HSE12 run on Y2PdGe [Amm2], (010) surface plane, 5.8 Å thick layer finished: theoretical energy gap = 0.0 eV
HSE06 run on Rb2KTa3O9 [P3m1] finished: theoretical energy gap = 3.8 eV
HSE06 run on Ta6FeIr [Pm-3] finished: theoretical energy gap = 0.0 eV
HISS run on LiBaBi [P4/nmm], (100) surface plane, 12.4 Å thick layer finished: theoretical energy gap = 1.3 eV